With r2SCAN on r2SCAN+rVV10 geometries, we obtain for the adsorbed product of the step O-SiMe2(NMe2)* + H2O → O-SiMe(NMe2)(OH)* + CH4 (earlier: SiMe2(NMe2)2 binds at O-H and loses NMe2 as HNMe2) on (101) face of alpha-cristobalite SiO2 carrying 4.9 hydroxyls per square nanometre as single silanols (coverage 0.61 per nm²) (remark: the product may have lower forms) a shift of the vacuum level by the adsorbate (relative to the adsorbate-free surface) of -0.40 eV.
Calculations on intact adsorbed NMe3 on am-HfO2 with a surface OH concentration of 6.7 per nm² (coverage 0.84 per nm²) with r2SCAN on r2SCAN+rVV10 geometries (remark: one small patch, and a learned potential made the glass) yield a shift of the vacuum level by the adsorbate (relative to the adsorbate-free surface) of -0.39 eV.